Computed values

r2SCAN+rVV10 run on non-crystalline In–Ga–O (26.8 at.% In, 13.2 at.% Ga and 60 at.% O) (remark: a learned potential made the glass) finished: minimum thermal conductivity at 300 K (Cahill-Pohl model) = 0.89 W/m·K, Cahill–Pohl κ_min(T → ∞) = 0.98 W/m·K, P-wave velocity V_P = 4.79 km/s, shear wave velocity = 2.45 km/s
r2SCAN+rVV10 run on amorphous Sn67Zn33 oxide (remark: a learned potential made the glass; this method failed its lab check; its conductivities tend to be low) finished: vibrational thermal conductivity at 100 K in the Allen–Feldman model = 0.439 W/m·K, vibrational thermal conductivity at 150 K in the Allen–Feldman model = 0.580 W/m·K, vibrational thermal conductivity at 200 K in the Allen–Feldman model = 0.677 W/m·K, vibrational thermal conductivity at 250 K in the Allen–Feldman model = 0.744 W/m·K, vibrational thermal conductivity at 400 K in the Allen–Feldman model = 0.850 W/m·K, vibrational thermal conductivity at 500 K in the Allen–Feldman model = 0.882 W/m·K
r2SCAN+rVV10 run on amorphous Ge46Ga12Sb11Se31 (remark: a learned potential made the glass; this method failed its lab check; its conductivities tend to be low) finished: vibrational thermal conductivity at 100 K in the Allen–Feldman model = 0.201 W/m·K, vibrational thermal conductivity at 150 K in the Allen–Feldman model = 0.218 W/m·K, vibrational thermal conductivity at 200 K in the Allen–Feldman model = 0.225 W/m·K, vibrational thermal conductivity at 250 K in the Allen–Feldman model = 0.229 W/m·K, vibrational thermal conductivity at 400 K in the Allen–Feldman model = 0.233 W/m·K, vibrational thermal conductivity at 500 K in the Allen–Feldman model = 0.234 W/m·K
r2SCAN+rVV10 run on non-crystalline Si–Al–Ge–O (25 at.% Si, 5.8 at.% Al, 3.4 at.% Ge and 65.7 at.% O) (remark: a learned potential made the glass; the cells have voids; this method failed its lab check; its conductivities tend to be low) finished: Allen–Feldman (AF) thermal conductivity at T = 300 K = 0.862 W/m·K, thermal diffusivity a (T = 300 K) = 0.502 mm²/s
a learned potential run on non-crystalline Si–Sc–O–N (35.2 at.% Si, 1.9 at.% Sc, 42.1 at.% O and 20.8 at.% N) finished: volumetric mass density = 2.631 g cm⁻³, atomic density (N) = 77.725 atoms/nm³, cation coordination number (average) = 4.058
r2SCAN+rVV10 run on non-crystalline Zr–Hf–O (31.3 at.% Zr, 2 at.% Hf and 66.7 at.% O) (remark: a learned potential made the glass) finished: minimum thermal conductivity at 300 K (Cahill-Pohl model) = 1.1 W/m·K, Cahill–Pohl κ_min(T → ∞) = 1.2 W/m·K, P-wave velocity V_P = 5.84 km/s, shear wave velocity = 3.01 km/s
r2SCAN+rVV10 run on non-crystalline GeSeS (atomic ratio Ge:Se:S = 16:57:27) (remark: a learned potential made the glass; this method failed its lab check; its conductivities tend to be low) finished: vibrational thermal conductivity at 600 K in the Allen–Feldman model = 0.130 W/m·K
r²SCAN run on Co61B20P19 metallic glass (remark: a learned potential made the glass) finished: density d = 7.46 g cm⁻³
HSE06 run on non-crystalline Al₂MgO₄, vacancy on the O site, mean over sites (remark: this method failed its lab check; a learned potential made the glass) finished: (2+/+) level relative to the valence band maximum = 3.94 eV, (2+/+) level's depth below the conduction band minimum = 1.24 eV, (+/0) level relative to the valence band maximum = 3.33 eV, donor ionization energy (+/0) = 1.85 eV, (2+/0) level relative to the valence band maximum = 3.63 eV, (2+/0) level's depth below the conduction band minimum = 1.54 eV
r2SCAN+rVV10 run on non-crystalline Ti–Zr–Ta–O (16.3 at.% Ti, 11.4 at.% Zr, 4.9 at.% Ta and 67.5 at.% O) (remark: a learned potential made the glass) finished: harmonic specific heat at 100 K = 0.181 J g⁻¹ K⁻¹, harmonic specific heat at 150 K = 0.289 J g⁻¹ K⁻¹, harmonic specific heat at 200 K = 0.374 J g⁻¹ K⁻¹, harmonic specific heat at 250 K = 0.438 J g⁻¹ K⁻¹, harmonic specific heat at 300 K = 0.485 J g⁻¹ K⁻¹, harmonic specific heat at 400 K = 0.546 J g⁻¹ K⁻¹
r²SCAN run on amorphous B57Al43 oxide (remark: a learned potential made the glass) finished: static relative permittivity = 5.722
r2SCAN+rVV10 run on amorphous Ge40Te37Se23 (remark: a learned potential made the glass) finished: density d = 5.08 g cm⁻³
r²SCAN run on amorphous SnO2, Ta on Sn's site, mean over sites, Fermi level at the valence band's top, against bcc Ta and grey Sn (remark: the same calculation in HSE06 failed its lab check; a learned potential made the glass) finished: defect formation enthalpy in charge state +1 = -6.17 eV
HSE06 run on non-crystalline WO₃, electrons trapped by the film itself, mean over sites (remark: this method missed its lab check; a learned potential made the glass) finished: E_vert(-1→0) referenced to the valence band maximum = 2.65 eV, vertical trap depth below the conduction band edge for q = -1 → 0 = 1.11 eV, E_vert(-2→-1) referenced to the valence band maximum = 3.40 eV, vertical trap depth below the conduction band edge for q = -2 → -1 = 0.37 eV
r²SCAN run on non-crystalline Ta–Ti–Si–Nb–O (11.1 at.% Ta, 8.6 at.% Ti, 7.1 at.% Si, 4 at.% Nb and 69.2 at.% O) (remark: a learned potential made the glass) finished: static relative permittivity = 14.954
r2SCAN+rVV10 run on non-crystalline GeAsSe (atomic ratio Ge:As:Se = 44:24:32) (remark: a learned potential made the glass; this method failed its lab check; its conductivities tend to be low) finished: vibrational thermal conductivity at 100 K in the Allen–Feldman model = 0.191 W/m·K, vibrational thermal conductivity at 150 K in the Allen–Feldman model = 0.207 W/m·K, vibrational thermal conductivity at 200 K in the Allen–Feldman model = 0.213 W/m·K, vibrational thermal conductivity at 250 K in the Allen–Feldman model = 0.217 W/m·K, vibrational thermal conductivity at 400 K in the Allen–Feldman model = 0.221 W/m·K, vibrational thermal conductivity at 500 K in the Allen–Feldman model = 0.222 W/m·K